Calculated properties

The complex formed by a Mg-on-Al substitution and a N-on-O substitution in θ-Al$_{2}$O$_{3}$ (in its lowest form at each charge) was studied in HSE (remark: the pair may not be bound; the supercell may bias an open shell's anisotropy; not checked against measurements), where its change in formation energy at a hydrostatic volume change of -1.5% (charge -1, Fermi level at the valence band top) equals 150 meV, its change in formation energy at a hydrostatic volume change of +1.5% (charge -1, Fermi level at the valence band top) equals -149 meV, its change in formation energy at -2% biaxial strain in the (001) plane (charge -1, Fermi level at the valence band top) equals 368 meV, its change in formation energy at +2% biaxial strain in the (001) plane (charge -1, Fermi level at the valence band top) equals -411 meV, its change in formation energy at -1% strain under uniaxial stress along [100] (charge -1, Fermi level at the valence band top) equals 43 meV and its change in formation energy at +1% strain under uniaxial stress along [100] (charge -1, Fermi level at the valence band top) equals -45 meV.
A surface Ir atom (bonded to O and 9 Ir, and to Br of the adsorbate; 1.1 Å below the adsorbate-free surface's top heavy atom; one of 3 alike) beside reacted SiBr4 (split into Br2Si (on Ir and O) and 2 × Br (on Ir)) on Ir(111), with a quarter layer of O in fcc hollows (2×2) (coverage 0.98 per nm²) was studied in PBEsol ΔSCF on r²SCAN+rVV10 geometries (remark: its lab check passed, but had no case like this; other products may be lower), where its core-level Ir 4f7/2 binding energy (from the Fermi level, calibrated to one measured line) equals 60.69 eV and its core-level Ir 4f7/2 binding-energy shift (relative to the substrate's own line) equals -0.12 eV.
Within r²SCAN+rVV10, the reaction Br(g) → Br(surface) on Br-adsorbed Si(111) (θ = 5.2 Br/nm², clean starting surface: 2×2 with adatoms and rest atoms) (1.53 nm² cell) (remark: this method missed its lab check on metals; a rebuilt layer, which a real surface needn't reach) is found to have a mean reaction energy (from zero up to this coverage) of -3.55 eV.
a Ga dangling bond (backed by three N) with added F near the interface of Si3N4 on the polar faces of GaN (0.6 Å into the GaN from interface 1, the Ga face, (0001), of GaN against Si3N4) was studied in HISS (remark: one site in one model; shallow levels aren't counted; a lower structure may be missing; the passivant also bonds to other atoms; the carrier is trapped on other atoms nearby), where its stable charge with the Fermi level at the VBM of GaN equals 2 e and its stable charge with the Fermi level at the CBM of GaN equals 0.00 e.